Simulation summary

NaPd6InO8 (space group Pm-3, no. 200) was studied in r²SCAN, where its electric field gradient V_zz at Na equals 0.00 ×10²¹ V/m², its electric field gradient V_zz at In equals 0.00 ×10²¹ V/m², its electric field gradient V_zz at O equals -8.43 ×10²¹ V/m², its O-site field-gradient asymmetry parameter equals 0.00, its unsigned quadrupole coupling constant (QCC) of O equals 5.22 MHz and its highest pure quadrupole resonance frequency of oxygen equals 1.57 MHz. Within r²SCAN, La3AgGa (space group Cmcm, no. 63) is found to have an electric field gradient V_zz at Ag of -2.24 ×10²¹ V/m², an Ag-site field-gradient asymmetry parameter of 0.39, an electric field gradient V_zz at Ga of -0.59 ×10²¹ V/m², a Ga-site field-gradient asymmetry parameter of 0.40, an unsigned quadrupole coupling constant (QCC) of Ga of 2.43 MHz and a highest pure quadrupole resonance frequency of gallium of 1.25 MHz. SrGdAgTe2Se (space group Cmcm, no. 63) was studied in r2SCAN+rVV10, where its electric field gradient V_zz at Gd equals -3.14 ×10²¹ V/m², its Gd-site field-gradient asymmetry parameter equals 0.87, its unsigned quadrupole coupling constant (QCC) of Gd equals 96.4 MHz, its highest pure quadrupole resonance frequency of gadolinium equals 53.9 MHz, its electric field gradient V_zz at Te equals 13.8 ×10²¹ V/m² and its Te-site field-gradient asymmetry parameter equals 0.02. Ba4RhRe2O12 (space group R3m, no. 160) was studied in r²SCAN, where its electric field gradient V_zz at Rh equals 0.22 ×10²¹ V/m² and its Rh-site field-gradient asymmetry parameter equals 0.00. Li2AgCuS2 (space group Ibam, no. 72) was studied in r²SCAN, where its electric field gradient V_zz at Cu equals -9.20 ×10²¹ V/m², its Cu-site field-gradient asymmetry parameter equals 0.12, its unsigned quadrupole coupling constant (QCC) of Cu equals 48.9 MHz, its highest pure quadrupole resonance frequency of copper equals 24.5 MHz, its electric field gradient V_zz at S equals -2.54 ×10²¹ V/m² and its S-site field-gradient asymmetry parameter equals 0.85. Within r²SCAN, ZrTi5Co4 (space group P4/mmm) is found to have an electric field gradient V_zz at Zr of -4.05 ×10²¹ V/m², a Zr-site field-gradient asymmetry parameter of 0.00, an unsigned quadrupole coupling constant (QCC) of Zr of 17.2 MHz and a highest pure quadrupole resonance frequency of zirconium of 5.17 MHz. Within r2SCAN+rVV10, ScSiTe3 (space group P-31m, no. 162) is found to have an electric field gradient V_zz at Sc of -0.97 ×10²¹ V/m², a Sc-site field-gradient asymmetry parameter of 0.00, an unsigned quadrupole coupling constant (QCC) of Sc of 5.14 MHz, a highest pure quadrupole resonance frequency of scandium of 1.10 MHz, an electric field gradient V_zz at Si of -2.98 ×10²¹ V/m² and a Si-site field-gradient asymmetry parameter of 0.00. Within r2SCAN+rVV10, InSb2Te (space group C2/m, no. 12) is found to have an electric field gradient V_zz at In of -13.0 ×10²¹ V/m², an In-site field-gradient asymmetry parameter of 0.05, an unsigned quadrupole coupling constant (QCC) of In of 242 MHz, a highest pure quadrupole resonance frequency of indium of 40.3 MHz, an electric field gradient V_zz at Sb of -5.01 ×10²¹ V/m² and a Sb-site field-gradient asymmetry parameter of 0.96. Within r²SCAN, Y8CoIn3 (space group P63mc, no. 186) is found to have an electric field gradient V_zz at Co of 1.18 ×10²¹ V/m², a Co-site field-gradient asymmetry parameter of 0.00, an unsigned quadrupole coupling constant (QCC) of Co of 12.0 MHz, a highest pure quadrupole resonance frequency of cobalt of 2.57 MHz, an electric field gradient V_zz at In of 5.29 ×10²¹ V/m² and an In-site field-gradient asymmetry parameter of 0.78. Ru2TaGe (space group I4/mmm) was studied in r²SCAN, where its electric field gradient V_zz at Ru equals -0.07 ×10²¹ V/m², its Ru-site field-gradient asymmetry parameter equals 0.00, its unsigned quadrupole coupling constant (QCC) of Ru equals 0.825 MHz, its highest pure quadrupole resonance frequency of ruthenium equals 0.247 MHz, its electric field gradient V_zz at Ta equals -0.47 ×10²¹ V/m² and its Ta-site field-gradient asymmetry parameter equals 0.00. Ba3Sn8Bi (space group P3m1) was studied in r²SCAN, where its electric field gradient V_zz at Bi equals 47.9 ×10²¹ V/m², its Bi-site field-gradient asymmetry parameter equals 0.00, its unsigned quadrupole coupling constant (QCC) of Bi equals 489 MHz and its highest pure quadrupole resonance frequency of bismuth equals 81.5 MHz. La2Pt3AuSn4 (space group P-4m2, no. 115) was studied in r²SCAN, where its electric field gradient V_zz at La equals 3.56 ×10²¹ V/m², its La-site field-gradient asymmetry parameter equals 0.48, its unsigned quadrupole coupling constant (QCC) of La equals 17.7 MHz and its highest pure quadrupole resonance frequency of lanthanum equals 3.71 MHz. La4Co3Cu (space group Pmm2, no. 25) was studied in r²SCAN, where its electric field gradient V_zz at Cu equals -10.6 ×10²¹ V/m², its Cu-site field-gradient asymmetry parameter equals 0.31, its unsigned quadrupole coupling constant (QCC) of Cu equals 56.3 MHz and its highest pure quadrupole resonance frequency of copper equals 28.6 MHz. La2Au4Ga3Si (space group P-4m2, no. 115) was studied in r²SCAN, where its electric field gradient V_zz at La equals 3.67 ×10²¹ V/m², its La-site field-gradient asymmetry parameter equals 0.62, its unsigned quadrupole coupling constant (QCC) of La equals 18.3 MHz, its highest pure quadrupole resonance frequency of lanthanum equals 3.76 MHz, its electric field gradient V_zz at Si equals -2.41 ×10²¹ V/m² and its Si-site field-gradient asymmetry parameter equals 0.00. Within r²SCAN, Ca2MgIr3Ga4 (space group P-4m2, no. 115) is found to have an electric field gradient V_zz at Ca of 2.15 ×10²¹ V/m², a Ca-site field-gradient asymmetry parameter of 0.03, an unsigned quadrupole coupling constant (QCC) of Ca of 2.12 MHz, a highest pure quadrupole resonance frequency of calcium of 0.454 MHz, an electric field gradient V_zz at Mg of 1.42 ×10²¹ V/m² and a Mg-site field-gradient asymmetry parameter of 0.00. BaZnIn (space group P-6m2, no. 187) was studied in r²SCAN, where its electric field gradient V_zz at Ba equals -1.49 ×10²¹ V/m², its Ba-site field-gradient asymmetry parameter equals 0.00, its unsigned quadrupole coupling constant (QCC) of Ba equals 8.51 MHz, its highest pure quadrupole resonance frequency of barium equals 4.26 MHz, its electric field gradient V_zz at Zn equals 11.3 ×10²¹ V/m² and its Zn-site field-gradient asymmetry parameter equals 0.00. Ti5NbRh2 (space group I4/mmm, no. 139) was studied in r²SCAN, where its electric field gradient V_zz at Nb equals -4.53 ×10²¹ V/m², its Nb-site field-gradient asymmetry parameter equals 0.09, its unsigned quadrupole coupling constant (QCC) of Nb equals 35.1 MHz, its highest pure quadrupole resonance frequency of niobium equals 5.84 MHz, its electric field gradient V_zz at Rh equals 9.20 ×10²¹ V/m² and its Rh-site field-gradient asymmetry parameter equals 0.32. Within r2SCAN+rVV10, Cs4HClF2 (space group P2/m, no. 10) is found to have an electric field gradient V_zz at H of 0.024 ×10²¹ V/m², a H-site field-gradient asymmetry parameter of 0.45, an unsigned quadrupole coupling constant (QCC) of H of 0.0017 MHz, a highest pure quadrupole resonance frequency of hydrogen of 0.0014 MHz, an electric field gradient V_zz at Cl of 0.44 ×10²¹ V/m² and a Cl-site field-gradient asymmetry parameter of 0.22. Li2TlPS4 (space group I-42m) was studied in r²SCAN, where its electric field gradient V_zz at P equals -0.35 ×10²¹ V/m², its P-site field-gradient asymmetry parameter equals 0.00, its electric field gradient V_zz at S equals 18.9 ×10²¹ V/m², its S-site field-gradient asymmetry parameter equals 0.01, its unsigned quadrupole coupling constant (QCC) of S equals 31.7 MHz and its highest pure quadrupole resonance frequency of sulfur equals 15.9 MHz. Bi2AsSe (space group R-3m) was studied in r2SCAN+rVV10, where its electric field gradient V_zz at Bi equals 11.3 ×10²¹ V/m², its Bi-site field-gradient asymmetry parameter equals 0.00, its unsigned quadrupole coupling constant (QCC) of Bi equals 115 MHz, its highest pure quadrupole resonance frequency of bismuth equals 19.2 MHz, its electric field gradient V_zz at As equals 4.09 ×10²¹ V/m² and its As-site field-gradient asymmetry parameter equals 0.00. Tl4WF7 (space group C2/m, no. 12) was studied in r2SCAN+U, where its electric field gradient V_zz at W equals 15.8 ×10²¹ V/m² and its W-site field-gradient asymmetry parameter equals 0.75. Within r²SCAN, Y2PdAu3Al4 (space group P-4m2, no. 115) is found to have an electric field gradient V_zz at Y of 3.22 ×10²¹ V/m² and an Y-site field-gradient asymmetry parameter of 0.19. Within r2SCAN+rVV10, Rb2GaBS4 (space group Fddd, no. 70) is found to have an electric field gradient V_zz at S of -11.1 ×10²¹ V/m², a S-site field-gradient asymmetry parameter of 0.72, an unsigned quadrupole coupling constant (QCC) of S of 18.5 MHz and a highest pure quadrupole resonance frequency of sulfur of 10.1 MHz. Within r²SCAN, Y6Ir5Ga7 (space group P63/mcm, no. 193) is found to have an electric field gradient V_zz at Y of 3.54 ×10²¹ V/m² and an Y-site field-gradient asymmetry parameter of 0.63.